formula & space group & case & theory & remark & result \\
\hline
(100)-oriented Y3BiTe2 surface & C2/m & t_film = 12.3 Å & r2SCAN meta-GGA & - & surface energy per unit area 0.42 J/m^2 \\
NiMn2Te4 & I41/amd & Fe substituting for Ni, 1 in 4 & PBEsol+DMFT & - & maximum long-time d-shell magnetic moment in the paramagnetic phase 3.075 μB; largest instantaneous d-electron local moment 3.316 μB \\
C11b MoGe2 & - & hafnium substitutional on molybdenum (Hf_Mo), substituted fraction x = 1/16 & r2SCAN meta-GGA & - & unit-cell parameter a 3.328 angstrom; lattice constant c 8.236 angstrom; average of the 10 shortest interatomic distances from the doping site 2.758 angstrom; volumetric strain based on volume per atom 1.059 % \\
Au7In6Sb2 & P-3m1 & neutral O interstitial, 45-atom cell & HSE06 hybrid DFT & - & average DOS within approximately ±0.4 eV of the Fermi level 0.303 states/eV per atom \\
WSb2S & C2/m & - & r2SCAN meta-GGA & - & average DOS within approximately ±0.2 eV of the Fermi level 0.147 states/eV per atom \\
ZrFeNi4 & F-43m & - & r2SCAN-L & doubtful: it includes the strain energy of another functional's geometry & E_f -0.26 eV per atom \\
Ni8N & Fm-3m & - & MACE-MPA-0 (machine-learned potential) & - & bulk modulus K 222 GPa \\
Ti6WAl5 & Cmmm & - & GGA-PBEsol & - & calculated band gap 0.00 eV \\
Mo2SSe2Te & Cm & two-dimensional crystal, layer number N = 1 & HSE06+D3 & - & calculated direct band gap 1.936 eV \\
(10-10)-oriented In2AlPAs2 surface & P-3m1 & t_film = 6.7 Å & r2SCAN meta-GGA & - & vacuum work function 4.26 eV \\
(100)-oriented YScGa surface & P4/nmm & t_film = 8.5 Å & r2SCAN meta-GGA & - & vacuum work function 2.85 eV \\
BaMg2Ag4 & I4/mmm & neutral magnesium antisite on the silver site (Mg_Ag), calculated in a cell of 28 atoms & r2SCAN meta-GGA & - & average DOS within approximately ±0.4 eV of the Fermi level 0.384 states/eV per atom \\
HfMnO4 & P2/c & neutral manganese vacancy defect (Vac_Mn), calculated in a cell of 24 atoms & PBEsol+U & not the ground state; doubtful: the moment doesn't fit the electron count, so bands are partly filled on this k-mesh & total magnetization of the cell 7.32 μB; maximum site-projected spin moment 3.003 μB \\
Ru5PdGa5Pb & C2 & two dopants in close proximity & OFR2 & doubtful: it includes the strain energy of another functional's geometry & defect pairing energy (negative when pairing is favourable) -0.071 eV \\
Ta2NbAl9 & I4/mmm & neutral niobium vacancy defect (Vac_Nb), 48-atom cell, μi = μi(pure element) & r2SCAN meta-GGA & - & defect formation enthalpy ΔHf 2.89 eV \\
(101)-oriented Ti3TaMn2 surface & P4/mmm & t_film = 11.3 Å & GGA-PBEsol & - & magnetization M 0.17 μB/atom \\